DFT results

monoclinic Ag₃Zn₃Sn₂ (Pm, #6) (biaxially strained by +1% in the (010) plane, cell otherwise fixed) was studied in r2SCAN meta-GGA, where its density of states within about 0.2 eV of the Fermi level equals 0.286 states/eV per atom. A sheet of BiSbSe2Te was studied in HSE06 hybrid DFT, where its electron affinity equals 4.8 eV. orthorhombic Sn₂PbSi (Pmm2, #25) (+1.5% strain applied along the [010] axis) was studied in PET-OMAD-S (machine-learned potential), where its energy relative to the unstrained cell equals 1.107 meV/atom and its uniaxial stress, positive in tension equals 0.737 GPa. Within PET-OMat-S (machine-learned potential), monoclinic Y₉Sc₂InN₁₂ (C2/m, #12) (+2% strain applied along the [001] axis) is found to have a volume of 14 Å³/atom. Within DFT (PBEsol), orthorhombic SrTiSi₂ (Pmc2₁, #26) is found to have a density of states within about 0.2 eV of the Fermi level of 0.858 states/eV per atom. rhombohedral IrPt (R3̄m, #166) (constrained to the IrCo lattice) was studied in DFT-LDA, where its theoretical band gap equals 0.0 eV. orthorhombic FeSeS (Pmn2₁, #31) (biaxially strained by +1.2% in the (100) plane) was studied in GW (G0W0 from PBEsol), where its theoretical band gap equals 0.7 eV. rhombohedral GeSe was studied in PW91, where its lowest optical phonon at the zone centre (negative if imaginary) equals 96.20 cm⁻¹.